HSEsol predicts that La2AuZnSi2(11-20) surface (space group P-6m2, No. 187) (8.5 Å thick) (remark: doubtful: it includes the strain energy of another functional's geometry) has a surface energy γ of 1.39 J/m2.
SCAN+rVV10 predicts that SrInP(100) surface (space group Pnma, No. 62) (14.8 Å thick) (remark: doubtful: it includes the strain energy of another functional's geometry) has a surface energy γ of 0.92 J/m2.
HSE06 gives SrCuSn2(001) surface (space group Cmcm, No. 63) (9.0 Å thick) (remark: doubtful: it includes the strain energy of another functional's geometry) a surface energy γ of 0.67 J/m2.
SevenNet-l3i5+D3(BJ) (machine-learned potential) predicts that KZrSe2F(010) surface (space group P21/m, No. 11) (5.7 Å thick) has a surface energy γ of 0.65 J/m2.
MS-PBEl gives the (001) surface of Pd3AuCu (space group C2/c) (4.5 Å film) (remark: doubtful: it includes the strain energy of another functional's geometry) a surface energy γ of 1.35 J/m2.
vdW-DF3-opt1 predicts that Zr2VCo3(10-10) surface (space group P63/mmc, No. 194) (13.0 Å thick) (remark: doubtful: it includes the strain energy of another functional's geometry) has a surface energy γ of 2.55 J/m2.
r2SCAN+rVV10 predicts that the (110) surface of ZnO (space group I4cm) (4.5 Å film) (remark: doubtful: it includes the strain energy of another functional's geometry) has a surface energy γ of 1.28 J/m2.
TM gives the (010) surface of ScInAl2N4 (space group C2/m) (7.6 Å film) (remark: doubtful: it includes the strain energy of another functional's geometry) a surface energy γ of 2.62 J/m2.
GGA-PBEsol gives the (10-10) surface of MnFe (space group P-3m1) (4.2 Å film) (remark: doubtful) a surface energy γ of 3.26 J/m2.
r²SCAN predicts that Nb6Ni7 mu phase(10-11) surface (12.4 Å thick) has a surface energy γ of 2.70 J/m2.
GGA-PBEsol gives SrRh2Sn2(100) surface (space group P4/nmm, No. 129) (9.0 Å thick) a surface energy γ of 1.07 J/m2.
HSE06 predicts that SrPtAs(110) surface (space group I41md, No. 109) (13.6 Å thick) (remark: doubtful: it includes the strain energy of another functional's geometry) has a surface energy γ of 0.78 J/m2.